At the r2SCAN ΔSCF level, As on Si's site next to P on Si's site in 4H-SiC in P63mc (4H polytype, charge 0, on the Si site with 4 C at 1.88 to 1.89 Å and the Si site with 4 C at 1.89 to 1.90 Å, atom: As with 4 C at 1.97 to 2.48 Å, part of the defect) (remark: such values missed their lab check) shows an As 3d core-level binding energy shift relative to substitutional As on the Si site in charge state +1 of -2.14 eV, an initial-state term of ΔE_B(As 3d) (reference: As on the Si site, defect charge +1) of -2.02 eV and a final-state screening term in ΔE_B(As 3d) relative to As_Si(q = +1) of -0.12 eV.